Computed values

At the DFT-r2SCAN level, the (11-20) facet of CoCuAl3 [R3m] (5.5 Å film) shows a net magnetization of 0.34 Bohr magnetons per atom.
According to mBJ, Ca3CoMnO6 [R-3c] has a net magnetization of 0.55 Bohr magnetons per atom.
At the DFT-r2SCAN level, Zr3CoAl3Sn2 [P-62m] shows a net magnetization of 0.17 Bohr magnetons per atom.
At the DFT-PBEsol level, the (110) facet of FrRbMnF6 [F-43m] (6.3 Å film) shows a net magnetization of 0.33 Bohr magnetons per atom.
At the DFT-PBEsol level, the (100) surface of Ba2CrO3F [P4/nmm] (3.9 Å film) shows a net magnetization of 0.43 Bohr magnetons per atom.
At the DFT-r2SCAN level, Ca2Mn3FeC4 [C2] (remark: doubtful) shows a net magnetization of 0.16 Bohr magnetons per atom.
According to DFT-PBEsol, ThCr2Si2-type GdIr2Si2 (remark: not the ground state) has a net magnetization of 1.41 Bohr magnetons per atom.
According to HSE12s, the (110) facet of CoFe [Pm-3m] (7.9 Å film) has a net magnetization of 2.50 Bohr magnetons per atom.
At the r²SCAN+rVV10 level, the (110) facet of Fe2PtPdNi2 [P4/mmm] (5.6 Å film) shows a net magnetization of 1.48 Bohr magnetons per atom.
According to DFT-HSE06, the (100) facet of Ca2RhF8 [C2/m] (9.0 Å film) has a net magnetization of 0.09 Bohr magnetons per atom.
At the DFT-r2SCAN level, the (101) facet of MnCo5 [P4/mmm] (11.9 Å film) (remark: doubtful) shows a net magnetization of 2.04 Bohr magnetons per atom.
At the DFT (LDA) level, Ni3Pd3AgBi [Amm2] shows a net magnetization of 0.01 Bohr magnetons per atom.
At the DFT-PBEsol level, Nb5CrMn4 [P4/mmm] shows a net magnetization of 0.03 Bohr magnetons per atom.
According to HISS, the (100) facet of TiMn2Ga5 [I4/mmm] (3.8 Å film) has a net magnetization of 1.16 Bohr magnetons per atom.
According to DFT-r2SCAN, Mn3Sb2 [R-3m] has a net magnetization of 2.23 Bohr magnetons per atom.
According to DFT-r2SCAN, AgCuAsO4 [I-4] has a net magnetization of 0.14 Bohr magnetons per atom.